crystal & symmetry & case & theory & remark & result \\
\hline
barium lead lutetium oxide (BaPbLu$_{4}$O$_{8}$) & Amm2 & -3% biaxial strain in the (001) plane & DFT (PBEsol) & - & V/N 14.0 Å³/atom \\
HfZrO$_{4}$ (HZO) & Cmmm & - & hybrid DFT (HSE06) & - & calculated lowest direct bandgap 5.281 eV \\
CdGa2SnAs4 & I-42m & - & PBE0-1/3 & - & calculated band-gap energy 1.72 eV \\
Cu$_{2}$SOH$_{2}$ & Pmn2$_{1}$ & - & DFT (PBEsol) & doubtful & mean electronic dielectric constant ε$_{∞}$ 5.660; polarization-averaged long-wavelength refractive index 2.379 \\